- dried amorphous SiO2, with strained, exposed Si and 1.4 free OH per nm², C atom (bonded to H, 2 C and Ru; one of 9 alike) of intact adsorbed (benzene)(1,3-cyclohexadiene)ruthenium, coverage 0.69 per nm²: r2SCAN ΔSCF on r2SCAN+rVV10 geometries (remark: not checked against measurements; one small patch, and a learned potential made the glass; the surface is metastable, as it has a lower form) core-level C 1s binding-energy shift (relative to C bonded to H, 2 C and Ru in gaseous Ru(C6H6)(chd), a mean over 9 such atoms) 2.11 eV, initial-state part of the C 1s shift (relative to C bonded to H, 2 C and Ru in gaseous Ru(C6H6)(chd), a mean over 9 such atoms) 2.65 eV, final-state (screening) part of the C 1s shift (relative to C bonded to H, 2 C and Ru in gaseous Ru(C6H6)(chd), a mean over 9 such atoms) -0.54 eV